Computed values

RPBE//rev-vdW-DF2 predicts that splitting of chemisorbed RuH(PF3)4 into adsorbed Ru(PF3)4 and a hydrogen adatom on Al-terminated RuAl(100) (remark: only an estimate, as no saddle converged) has a barrier height from the adsorbed reactant to the transition state of 0.48 eV.

DD-PBE0 on HSE06 geometries predicts that Mg on Hf's site next to N on O's site in monoclinic HfO2 (space group P21/c) (charge +2, spin 1/2, on the O site with 3 Hf at a mean 2.08 Å, about C1 symmetry, nucleus: Mg with 4 O at 1.93 to 2.02 Å and 1 N at 2.03 Å, part of the defect, 2.03 Å from the atom with the most spin) has an e²qQ/h for ²⁵Mg of 13.6 MHz and a local spin population from Voronoi analysis of 0.024 electrons.

HISS gives an N vacancy with added 2 H near the interface of Si3N4 on Si(001) (depth in Si = 0.1 Å, relative to interface 1) (remark: one site in one model; shallow levels aren't counted) a q(E_F = E_VBM), Si of 1 e and an equilibrium charge state at E_F = E_C in Si of 0.00 e.

scalar-relativistic CCSD(T) gives an isolated neutral P–K atom pair (lowest-energy state found, zero impact parameter, as a function of c.m. collision energy) (remark: not checked against measurements) a turning-point distance for a collision energy of 1 eV of 2.157 Å, a turning-point distance for a collision energy of 3 eV of 1.888 Å, a turning-point distance for a collision energy of 10 eV of 1.521 Å, a turning-point distance for a collision energy of 30 eV of 1.238 Å, a turning-point distance for a collision energy of 100 eV of 0.959 Å and a turning-point distance for a collision energy of 300 eV of 0.679 Å.

r2SCAN gives fcc Cu(100) with one adsorbed Cu atom per cell (A = 102 Å² per surface cell) (remark: not checked against measurements) a k∥-conserving fraction of electron reflection of 0.80 and an interband reflection fraction for electrons of 0.00.

DD-r²SCAN gives a boron atom occupying a silicon lattice site paired with interstitial hydrogen in beta-Si3N4 (net magnetization 0 μB (q = 0), 1 μB (q = -1), metastable geometry for q = 0) (remark: one charge is never the lowest (negative U)) a ΔQ (0/-1) of 1.92 amu^½ Å and a largest atomic displacement between the 0 and -1 charge states of 1.16 Å.

optB88-vdW//r²SCAN+rVV10 gives (cyclopentadienyl)tris(dimethylamido)hafnium adsorbed on a full inhibitor layer of butanoic acid (bound by nPrCOOH + OH* → C4H7O2* + H2O; 3.4 per nm²), less one molecule per cell, on a-SiO2 with an OH site density of 4.1 sites/nm² (1.45 nm² supercell) (remark: not checked against measurements; one patch of a glass that a learned potential made; the slab has a lower form) a molecular adsorption energy (negative if bound) of -1.55 eV.

RPBE predicts that an oxygen atom occupying a selenium lattice site paired with a missing tungsten atom in 2H-WSe2 (space group P63/mmc, #194) (2H polytype, at the measured lattice, charge 0, Cs symmetry, local vibrational mode: the 2nd highest of 4, an asymmetric W-O-W stretch) (remark: the ground state's spin is unsure) has a mode frequency (harmonic) of 431 cm^-1.

RPBE on rescaled rev-vdW-DF2 geometries predicts that inward diffusion of N at the Si-terminated hexagonal MoSi2(10-11) surface (N coverage 1.4 atoms/nm², from the most stable surface site to the most stable subsurface site up to 2.15 Å deep) (remark: not checked against measurements) has an E_a (overall, without ZPE) of 1.32 eV.

HSE06 (relaxed in HSE06) predicts that self-trapped holes (a peroxide at charge +2) in amorphous In-Zn oxide (In:Zn = 2:1) (on atoms within a few Å of an O site at the top of the valence band, originally bonded to Zn at 1.89 Å, Zn at 1.90 Å, Zn at 1.94 Å, Zn at 2.02 Å) (remark: a learned potential made the glass; not checked against measurements, and a related check on crystals missed; one site in one model; includes a lasting rearrangement of the glass; a lower form of another sort isn't counted) has an effective electron correlation energy (U) of -1.05 eV.

r²SCAN+rVV10 predicts that Ti-doped polar orthorhombic HfO2 (Pca2₁) with Ti on 6.25% of cation sites ((001) film, equibiaxial strain +2%, one SQS realization, cell contents Hf30Ti2O64) has a mean Z* of Ti of 5.22 e, a mean Z* of Hf of 5.23 e and a mean Z* of O of -2.61 e.

r2SCAN gives an O atom (neighbours Ga at 1.90 Å (which has 5 O), Zn at 1.98 Å (5 O), In at 2.10 Å (4 O); H at 2.25 Å; 2.25 Å from the defect) at an O vacancy holding two H (charge +1; as two H on metals; the missing O was bonded to 2 In, 1 Ga and 1 Zn; nearest metals In at 2.1 Å, Zn at 2.2 Å, Ga at 2.3 Å, In at 2.7 Å and Zn at 3.1 Å) in InGaZnO4 (amorphous) (remark: a learned potential made the glass; the structure isn't a minimum in HSE06; this form is never the stable one in HSE06) a s contribution to the local spin moment in the PAW sphere of 0.005 electrons and a p contribution to the atom's net spin in its projector augmented-wave (PAW) sphere of 0.096 electrons.

scalar-relativistic r²SCAN predicts that an isolated pair of neutral Zn and W atoms (lowest electronic state found, spin-unrestricted) has a ⟨S²⟩ at 2.4 Å of 12.02.

r²SCAN+rVV10 gives monoclinic ZrO2 (P21/c) missing 3.12% of its O atoms, with the resulting vacancies uncompensated (sharing the in-plane lattice of the polar phase's (001) film at 0% biaxial strain, in the orientation where its own energy is lowest, Zr32O62 computational cell) a density of 5.847 g/cc and an effective phonon frequency of the polar modes of 354 cm^-1.

r²SCAN+rVV10 predicts that 1H-MoSe2 monolayer, free-standing, with one top-side Se point vacancy and one Ti atom (adsorption site on approach from below) (remark: this method missed its lab check) has a z coordinate relative to the sheet's mid-plane of -3.14 Å.

ωB97M-V//ωB97X-D3(BJ) gives gaseous nBuNH2 (name: butylamine) a vertical IE of 9.29 eV and an adiabatic ionisation potential (AIP) of 8.55 eV.

LAK with a full core hole on r²SCAN geometries predicts that an O atom (neighbours Ga at 2.02 Å (which has 5 O), In at 2.07 Å (5 O), In at 2.10 Å (5 O)) in amorphous In-Ga-O with In:Ga = 1:1 (quenched structure 1, no defects, broadening of 1 eV, energy axis shifted so the ZnO peak matches experiment) (remark: such values missed their lab check; a learned potential made the glass) has an O K-edge absorption threshold (taken at a cross-section of 0.25 Mb) of 530.83 eV, a center of gravity of the O K-edge absorption from 528 to 548 eV of 538.43 eV, an energy position of peak 1 of 4 in the O K-edge X-ray absorption near-edge structure of 533.2 eV, an E_peak (O K-edge XAS, 2nd of 4 peaks) of 535.2 eV, a hν at O K-edge XAS peak 3 of 4 of 537.6 eV and a 4th peak energy in O K-XANES (of 4 peaks) of 542.3 eV.

ωB97M-V//ωB97X-D3(BJ) predicts that the gas-phase dissociation SnF4(NH3) → SnF3(NH3) + F (remark: not checked against measurements) has a bond dissociation energy at 0 K of 4.75 eV.

r²SCAN+rVV10 gives Sc+Mo co-substituted ZrO2 with the tetragonal P42/nmc structure (cation-site fractions: 6.25% Sc, 3.12% Mo) (stress-free, Zr29Sc2MoO64 SQS supercell, one configuration) an ECN of Sc of 6.4, an average length of bonds to Sc of 2.163 Å, an ECN of Zr of 6.7, an average length of bonds to Zr of 2.154 Å, an ECN of Mo of 4.0 and an average length of bonds to Mo of 1.802 Å.

transition-state theory on r²SCAN+rVV10 predicts that the reaction BuSH → SBu* + H* (by S-H scission, opening one of the surface's Si-Si bonds; BuSH = butanethiol) on (OH + H)/Si(100)-(2×1) (1 OH and 1 H per dimer, all OH on the same side of the row) (1.18 nm² supercell, gas pressure 10 Pa) (remark: this method missed its lab check on sticking probabilities; the product can fall back, so it assumes a further step that takes 1 s; with estimated vibrations) has a log10(r_net / s⁻¹) per site at 150 °C, competing reactions neglected of -13.9, a log10(r_net / s⁻¹) per site at 250 °C, competing reactions neglected of -11.8, a log10(r_net / s⁻¹) per site at 350 °C, competing reactions neglected of -11.8 and a log10(r_net / s⁻¹) per site at 450 °C, competing reactions neglected of -12.3.

rev-vdW-DF2 predicts that Sn on Mo's site beside a vacancy of S in free-standing monolayer 2H-MoS2 (remark: not checked against measurements) has a formation energy when neutral (from α-Sn, bcc Mo and α-S) of 6.90 eV.

PBEsol gives Ti migration by the vacancy mechanism in zinc-blende GaP (space group F-43m) (path: the lowest for long-range travel, on Ga's site, paired with a vacancy of Ga, charge -2) (remark: not checked against measurements) a migration barrier of 1.71 eV, a pressure derivative of the migration barrier, dE_m/dP of 1.4 Å3, a biaxial strain sensitivity of the activation energy for migration, (001) plane, tension positive, signed minimum over orientations of -48 meV/%, a rate of change of the diffusion barrier with equibiaxial tensile strain in the (001) plane, highest value over orientations of 34 meV/%, a minimum strain derivative of the migration barrier over orientations, uniaxial stress along [110] (tensile strain positive) of -38 meV/% and a maximum strain derivative of the migration barrier over orientations, uniaxial stress along [110] (tensile strain positive) of 35 meV/%.

binary-encounter-Bethe (BEB) theory on Hartree-Fock orbitals with an ωB97M-V threshold predicts that gaseous CuCp(C2Me2) (name: (2-butyne)(cyclopentadienyl)copper) (remark: not checked against measurements; Hartree-Fock's electronic state may differ from DFT's) has an electron-impact ionisation rate coefficient for Maxwellian electrons at kT = 2 eV of 1.6e-15 m³/s, an electron-impact ionisation rate coefficient for Maxwellian electrons at kT = 3 eV of 7.7e-15 m³/s, an electron-impact ionisation rate coefficient for Maxwellian electrons at kT = 5 eV of 3.5e-14 m³/s and an electron-impact ionisation rate coefficient for Maxwellian electrons at kT = 10 eV of 1.6e-13 m³/s.

PBEsol at r²SCAN's lattice gives a nitrogen atom occupying a carbon lattice site paired with a sulfur atom occupying a carbon lattice site in 4H-SiC (4H polytype, charge +1, Cs symmetry, local vibrational mode: the 2nd highest of 2, in a phonon gap) (remark: its lab check passed, but had no case like this) a harmonic frequency calculated in the 96-atom host supercell with one k-point of 633 cm^-1.

r2SCAN gives Ti on Si's site in C54 TiSi2 (space group Fddd) (remark: not checked against measurements) a defect relaxation volume of 5.7 Å3, a rate of change of formation energy with (001) in-plane biaxial tensile strain of -29 meV/% and a strain coefficient of the formation energy for uniaxial stress along [100], tension positive of -25 meV/%.

transition-state theory on PBEsol with r²SCAN+rVV10's prefactor predicts that one adsorbed Mo atom on an Pt(100) substrate (remark: the same calculation in r2SCAN+rVV10 missed its lab check on barriers; the adatom is metastable, as it's lower once it enters or rearranges the surface; the prefactor is assumed, and may be tenfold off; only a scale, as the barrier is under 3 kT) has a surface exchange rate per path for the adatom at 250 °C of 6e+11 s⁻¹ and a surface exchange rate per path for the adatom at 400 °C of 9.8e+11 s⁻¹.

r²SCAN+rVV10 gives HfCl4 adsorbed on a full inhibitor layer of butyl(dimethylamino)dimethylsilane (bound by SiMe2(nBu)(NMe2) → SiC8H20N* + ½ H2; 2.0 per nm²) on clean (110) surface of tungsten (1.48 nm² supercell) (remark: not checked against measurements) a molecular adsorption energy (negative if bound) of -0.42 eV.

r²SCAN + Boltzmann transport predicts that Al-terminated D023 Al3Zr(001) with a flat, clean surface (terminated with the top layer 2.14 Å above the next (Al/Zr) layer, (1×1) surface cell) (remark: this method missed its lab check on pure metals) has a degree of diffuse electron scattering, 1 - p (0 when purely specular) of 0.048, a thickness-normalized surface resistivity contribution, Δρ·t per surface, thick film of 1.19 μΩ cm nm, a fraction of drift momentum lost in electron scattering, 1 - p, before relaxation (0 if specular) of 0.043 and a surface-scattering contribution to the resistivity–thickness product per surface, thick-film limit, for fully diffuse scattering (p = 0) of 24.66 μΩ cm nm.

ωB97X-D3(BJ) gives gaseous IrMe(CO)2 (name: dicarbonyl(methyl)iridium) a zero point energy (ZPE) of 1.425 eV.

HSE06 predicts that an iron atom occupying an aluminum lattice site in ordered In0.75Al0.25As (space group P-43m, #215) (alloy with an ordered atomic arrangement) (remark: this method missed its lab check on levels) has a zero-phonon line for electron capture in charge state 0 of 0.58 eV, a reorganisation energy λ for electron capture by a centre of charge 0 of 0.12 eV, a luminescence peak if a centre of charge 0 captures an electron radiatively of 0.46 eV and a PL band width W(300 K) for electron capture by the 0 state of 0.18 eV.

r²SCAN with a full core hole gives an O atom (neighbours Ga at 1.88 Å (which has 4 O), Zn at 1.92 Å (4 O), Zn at 1.95 Å (4 O)) in amorphous 1:2:1 indium-gallium-zinc oxide (quenched structure 4, no defects, broadening of 1 eV, energy axis shifted so the ZnO peak matches experiment) (remark: such values missed their lab check; a learned potential made the glass) an O K-edge absorption threshold (taken at a cross-section of 0.25 Mb) of 532.11 eV, a center of gravity of the O K-edge absorption from 528 to 548 eV of 538.77 eV, an energy position of peak 1 of 2 in the O K-edge X-ray absorption near-edge structure of 533.7 eV and an E_peak (O K-edge XAS, 2nd of 2 peaks) of 539.8 eV.

LDA predicts that Nd-doped polar orthorhombic ZrO2 (Pca2₁) with Nd on 6.25% of cation sites and charge-compensating vacancies on 1.56% of O sites ((111) film, equibiaxial strain 0%, one SQS realization, cell contents Zr30Nd2O63) (remark: not checked against measurements) has a direction-averaged clamped-strain static permittivity of 25.5, an out-of-plane static dielectric constant at fixed strain of 25.6, an average high-frequency dielectric constant ε_∞ of 5.43, a clamped static relative permittivity along a (long axis) of 21.5, a static dielectric tensor component ε_22 at constant strain of 27.0 and a static dielectric tensor component ε_33 at fixed strain, with 3 along the polar axis c of 28.2.